Calculated properties

HISS predicts that the (110) surface of tetragonal PdZrSc$_{2}$ (P4/mmm) (11.6 Å thick) has a WF of 3.42 eV. r2SCAN+D3(BJ) gives neutral lithium in an interstitial position in monoclinic AlGa$_{7}$P$_{8}$ (Cm) (32-atom supercell, referenced to the pure elements) an E$_{form}$ of 0.47 eV. r2SCAN+rVV10+SOC predicts that neutral argon in an interstitial position in tetragonal Sn$_{5}$Ni$_{5}$Ta$_{4}$ (I$\bar{4}$) (28-atom supercell, referenced to the pure elements) (remark: doubtful: it includes the strain energy of another functional's geometry) has an E$_{form}$ of 3.93 eV. GAM predicts that a neutral bismuth vacancy defect (site 3 of 3) in monoclinic Bi$_{2}$Sc$_{3}$Se (C2/m) (36-atom supercell, referenced to the pure elements) (remark: doubtful: it includes the strain energy of another functional's geometry) has an E$_{form}$ of 1.70 eV. DFT-HSE06 predicts that a neutral O vacancy (3-fold site) in RbO8 (C2/m) (36-atom cell) (remark: doubtful: the average over energy may be far from the value at the Fermi level itself, and can even change the other way) has an average DOS within approximately ±0.4 eV of the Fermi level of 0.202 states/eV per atom. r2SCAN+rVV10 predicts that a nitrogen-for-carbon substitution in monoclinic TaTi$_{3}$C (C2/m) (substitution level 1/6) has an energy of substitution of -2.26 eV. DFT-HSE06 predicts that orthorhombic Au$_{4}$Ba$_{3}$ (Immm) has an average DOS within approximately ±0.2 eV of the Fermi level of 0.517 states/eV per atom. r2SCAN+D3(BJ) predicts that a chlorine-for-selenium substitution (site 2 of 6) in trigonal TaZrHfSe$_{6}$ (P3m1) (substitution level 1/24) has a unit-cell edge length a of 3.661 Å, a c of 18.61 Å, a mean dopant–neighbour distance over the 3 closest atoms of 2.645 Å and a volume change per atom of -0.674 %. DFT-r2SCAN predicts that tetragonal W$_{4}$VNb$_{5}$ (P4/mmm) has a unit-cell edge length a of 3.218 Å, a c of 16.05 Å, a calculated density of 12.49 g/cm3, an average nearest-neighbor distance of 2.780 Å and a shortest interatomic distance of 2.763 Å. DFT-r2SCAN predicts that the (10$\bar{1}$0) surface of trigonal SnPb$_{5}$S$_{4}$Se$_{2}$ (P$\bar{3}$m1) (7.3 Å thick) has an ionization potential of 5.13 eV. DFT-HSE06 gives a sulfur-for-oxygen substitution in rhombohedral FeLiC$_{2}$O$_{6}$ (R$\bar{3}$) (substitution level 1/24) (remark: not the ground state) a calculated width of the largest electronic gap close to E$_{F}$ of 2.301 eV, a calculated highest occupied to lowest unoccupied eigenvalue gap of 2.301 eV, a M$_{tot}$ per cell of 20 Bohr magnetons and a largest on-site spin moment of 4.220 Bohr magnetons. DFT-r2SCAN predicts that the (11$\bar{2}$0) surface of trigonal Ga$_{2}$CuNi$_{3}$Zr$_{2}$ (P3m1) (8.2 Å thick) has a WF of 4.31 eV. DFT-r2SCAN gives monoclinic PtCs$_{4}$O$_{4}$ (C2/m) an average DOS within approximately ±0.2 eV of the Fermi level of 1.166 states/eV per atom. DFT-r2SCAN gives a cobalt-for-cadmium substitution in orthorhombic SnCd$_{2}$O$_{4}$ (Pbam) (substitution level 1/8) an energy of substitution of 0.90 eV. rVV10 gives an arsenic-for-sulfur substitution (site 2 of 2) in triclinic Ga$_{2}$In$_{2}$SSe$_{3}$ (P1) (substitution level 1/4) (remark: doubtful) a M$_{tot}$ per cell of 0.420 Bohr magnetons and a largest on-site spin moment of 0.047 Bohr magnetons. DFT-PBEsol gives a phosphorus-for-selenium substitution in tetragonal MgSe (P4$_{2}$/mnm) (substitution level 1/16) an energy of substitution of 2.91 eV. DFT-r2SCAN predicts that the (11$\bar{2}$0) surface of hexagonal AlRuTi$_{4}$N$_{2}$ (P$\bar{6}$m2) (5.9 Å thick) has an average nearest-neighbor distance of 2.150 Å, a film thickness (nucleus to nucleus) of 4.353 Å and a shortest interatomic distance of 1.914 Å. DFT-PBEsol predicts that the (101) surface of Ag2Al (P4/nmm) (11.1 Å film) has a WF of 4.28 eV. DFT-HSE06 predicts that Cu substituting for Ni (next to 6 Ir, 2 Ni and 4 Zr) in Zr2Ir3Ni3 (Pmmm) (1 in 12) has an energy of substitution of 0.20 eV. DFT-PBEsol gives the (010) surface of UWC2 (Pnma) (8.0 Å film) a WF of 3.50 eV. DFT-PBEsol gives a chlorine-for-oxygen substitution (site 3 of 3) in monoclinic CrLa$_{2}$O$_{6}$ (C2/c) (substitution level 1/24) a M$_{tot}$ per cell of 1 Bohr magnetons and a largest on-site spin moment of 0.320 Bohr magnetons. DFT-r2SCAN gives orthorhombic Cu$_{3}$NiRuCo$_{2}$ (Fmm2) a magnetic moment of 0.65 μB per atom. DFT-HSE06 predicts that tetragonal Cd$_{4}$MgS$_{5}$ (I$\bar{4}$) has a calculated width of the largest electronic gap close to E$_{F}$ of 2.567 eV and a calculated highest occupied to lowest unoccupied eigenvalue gap of 2.567 eV. DFT-r2SCAN gives the (001) surface of Ta6W5Al (Immm) (20.5 Å film) an average DOS within approximately ±0.2 eV of the Fermi level of 0.667 states/eV per atom.